We ran PBEsol ΔSCF on r²SCAN+rVV10 geometries on a surface Ir atom (bonded to 9 Ir, and to Si of the adsorbate; 1.2 Å below the adsorbate-free surface's top heavy atom) beside reacted SiHCl3 (split into Cl2Si (on Ir and O), H (on O) and Cl (on Ir)) on Ir(111) with one fcc-bound O atom per four top-layer Ir atoms (2×2 periodicity) (surface concentration Γ = 0.98 nm⁻²) (remark: its lab check passed, but had no case like this; other products may be lower) and found that its binding energy of the Ir 4f7/2 photoemission line (zero at the Fermi level, calibrated using one measured line) is 60.59 eV and its Ir 4f7/2 binding energy shift relative to the substrate peak is -0.22 eV.